Simulation summary

With rev-vdW-DF2, we obtain for the band of the O-H stretch of weakly hydrogen-bonded OH bonded to Si (one mode per cell) at the reacting site before the step O-Hf(C5H5)(NMe2)(OH)* + H2O → O-Hf(C5H5)(OH)2* + HNMe2 (earlier: HfCp(NMe2)3 binds at O-H and loses NMe2 as HNMe2, then H2O replaces the grafted group's NMe2 with OH, releasing HNMe2) on (101) surface of α-cristobalite SiO2 with 4.9 Q³ silanols/nm² (cell covering 1.6 square nanometres) (remark: such values missed their lab check in r2SCAN+rVV10) a harmonic normal-mode frequency of 3532 cm⁻¹.